Calculated properties

compound & system & method & interatomic distance of the newly created Hf-O bond in the reaction product [Å] \\
\hline
hydroxylated monoclinic ZrO₂(001) with 7.5×10¹⁴ cm⁻² bridging OH groups & reaction O-Hf(C5H5)(NMe2)2* + H2O → O-Hf(C5H5)(NMe2)(OH)* + HNMe2 (co-reactant's ligand exchange; following O-H* + HfCp(NMe2)3 → O-Hf(C5H5)(NMe2)2* + HNMe2; the grafted Hf is bonded to two O and one OH of the surface), 1.07 nm² cell & r²SCAN+rVV10 & 1.95 \\